Simulation summary

## amorphous InGaZnO_x (In/Ga/Zn molar ratio 2/1/1), In atom (bonded to 6 O; 3.60 Å from the defect) at an O vacancy holding one H (charge +1; as H on metal; the missing O was bonded to 1 In, 2 Ga and 1 Zn; nearest metals Ga at 1.8 Å, Zn at 1.8 Å, In at 2.2 Å, Ga at 2.9 Å and In at 3.7 Å)
LAK on r2SCAN geometries results
remark: such values missed their lab check, which had only other elements; a learned potential made the glass
¹¹⁵In C_Q: -151 MHz